Ge4Si5C5 [Cm], -2.4% uniaxial strain along [100] / GGA-PBE / N(E) within ~0.4 eV of E$_{F}$: 0.154 states/eV per atom
WReCo2P2 [Pmn21] / LDA / N(E) within ~0.4 eV of E$_{F}$: 0.702 states/eV per atom
monoclinic Li$_{4}$NbAu$_{3}$O$_{8}$ [C2/m, #12] / PBE+U / N(E) within ~0.4 eV of E$_{F}$: 0.263 states/eV per atom
rhombohedral IrCo [R$\bar{3}$m, #166], (0001) biaxial strain, ε = -0.8% / GGA-PBEsol / N(E) within ~0.4 eV of E$_{F}$: 1.275 states/eV per atom / largest atomic spin magnetic moment: 1.419 μ_B / total energy per atom referenced to zero strain: 3.740 meV per atom / mean biaxial stress (tension positive): -6.011 GPa
monoclinic TiSn$_{2}$PtS$_{8}$ [P2/m, #10], uniaxially strained by -2.25% along [100] / LDA / N(E) within ~0.4 eV of E$_{F}$: 0.183 states/eV per atom
TiZr2Zn [R-3m], on the lattice of TiZr2Al / GGA-PBE / N(E) within ~0.4 eV of E$_{F}$: 1.121 states/eV per atom / largest atomic spin magnetic moment: 1.154 μ_B
monoclinic TiMo$_{2}$SnSe$_{8}$ [C2/m, #12], uniaxially strained by -1% along [001] / GGA-PBEsol / N(E) within ~0.4 eV of E$_{F}$: 0.494 states/eV per atom / total energy per atom referenced to zero strain: 0.322 meV per atom / σ (uniaxial, tension positive): -0.484 GPa
Ta3Nb3C2N4 [Pm], -1% biaxial strain in the (010) plane / GGA-PBEsol / N(E) within ~0.4 eV of E$_{F}$: 0.237 states/eV per atom
orthorhombic TiTaNb$_{5}$Ru$_{7}$ [Amm2, #38] / GGA-PBE / N(E) within ~0.4 eV of E$_{F}$: 0.851 states/eV per atom
Ge9Sn2Si [Cm], +0.75% uniaxial strain along [001] / PBE+D3(BJ) / N(E) within ~0.4 eV of E$_{F}$: 0.046 states/eV per atom
orthorhombic HfZrTi$_{2}$N$_{4}$ [F222, #22] / GGA-PBE / N(E) within ~0.4 eV of E$_{F}$: 0.411 states/eV per atom
orthorhombic CdZnWO$_{4}$ [Pmc2$_{1}$, #26] / r2SCAN+rVV10 (remark: doubtful) / N(E) within ~0.4 eV of E$_{F}$: 0.366 states/eV per atom
monoclinic Hg$_{4}$Cr$_{2}$As$_{3}$I$_{3}$ [Pm, #6], spin polarization neglected / GGA-PBEsol / N(E) within ~0.4 eV of E$_{F}$: 0.905 states/eV per atom / energy relative to the FM-initialized state: 1022 meV per Cr atom
orthorhombic TaNbMo$_{2}$S$_{8}$ [Imm2, #44], (010) biaxial strain, ε = +2% / rev-vdW-DF2 (remark: doubtful) / N(E) within ~0.4 eV of E$_{F}$: 0.351 states/eV per atom
hexagonal MoAl$_{5}$ [P6$_{3}$22, #182] / AM05 / N(E) within ~0.4 eV of E$_{F}$: 0.191 states/eV per atom
NiO, atomically thin sheet / GGA-PBE / N(E) within ~0.4 eV of E$_{F}$: 0.832 states/eV per atom / spin polarization ratio near the Fermi energy: -37.15 % / largest atomic spin magnetic moment: 0.821 μ_B